DFT results

In experiments on Al2Cu (C16, I4/mcm) at ambient pressure, the density is 4.357 g/cm³. In experiments on Al2Cu (θ, I4/mcm) at ambient pressure, a = 6.06, c = 4.87 Å. GGA-PBEsol predicts that Al2Cu [I4/mcm] (at 9 GPa) has a lattice parameter along the a axis of 5.853 Å, a c lattice constant of 4.712 Å, a mass per unit volume of 4.835 g/cm³ and an average nearest-neighbor distance of 2.451 Å.
GGA-PBEsol gives monoclinic Cu3In2AlO6 [C2/m, monoclinic] (biaxially strained by +1% in the (001) plane) a lattice parameter along the a axis of 11.67 Å, a unit-cell parameter b of 3.168 Å, a c lattice constant of 9.281 Å, a mass per unit volume of 6.004 g/cm³, an average nearest-neighbor distance of 1.900 Å and a shortest Al nearest-neighbour distance of 1.903 Å.
GGA-PBE gives rhombohedral LiCo7O8 [R-3m, rhombohedral] a lattice parameter along the a axis of 5.862 Å, a mass per unit volume of 6.176 g/cm³ and an average nearest-neighbor distance of 2.092 Å.
GGA-PBE predicts that orthorhombic RuNbO4 [Cmmm, orthorhombic] has a lattice parameter along the a axis of 6.697 Å, a unit-cell parameter b of 6.734 Å, a c lattice constant of 3.048 Å, a mass per unit volume of 6.233 g/cm³, an average nearest-neighbor distance of 2.014 Å and a shortest Ru nearest-neighbour distance of 2.031 Å.